Simulation summary

r2SCAN+rVV10 run on SbMe3 adsorbed on hydroxylated α-Al2O3(0001), with 15.3 bridging OH per nm², coverage 0.73 per nm², intact finished: shortest nonbonded distance from adsorbate Sb to surface H = 2.82 Å